Simulation summary

Crystal & Case & Theory & Remark & Unit-cell edge length a [Å] & Unit-cell parameter b [Å] & Unit-cell edge c [Å] \\
\hline
Hf$_{0.5}$Zr$_{0.5}$O$_2$ (polar orthorhombic, Pca2_1) with Al on 6.25% of cation sites and O-site vacancies of which 1.56% of O sites are compensating and 3.12% uncompensated & fully relaxed, single Hf$_{15}$Zr$_{15}$Al$_2$O$_{61}$ SQS & LDA & not checked against measurements & 5.161 & 4.968 & 4.984 \\